DFT results

Q: What does DFT-PBE give for ZnMn2CdSe4 (space group Pm, monoclinic) (under biaxial strain of +3% in the (100) plane)?
A: The atomic volume is 26.5 Å³ per atom.

Q: What does DFT-PBEsol give for Ni3RuSi8 (space group Cmmm, orthorhombic) (under biaxial strain of -1% in the (001) plane)?
A: The atomic volume is 13.3 Å³ per atom.